Computed values

r2SCAN+rVV10 run on substrate-free HfO₂ film 8 cation layers thick, cut parallel to the (011) plane of the monoclinic P21/c crystal, 4 H₂O adsorbed on each surface per 37 Å² cell (remark: not checked against measurements) finished: surface stress component parallel to the 5.09 Å lattice vector (positive = tensile) = -0.05 N/m, surface stress component perpendicular to the 5.09 Å axis (positive in tension) = 0.23 N/m, unsigned shear surface stress along the cell's 5.09 Å side = 0.35 N/m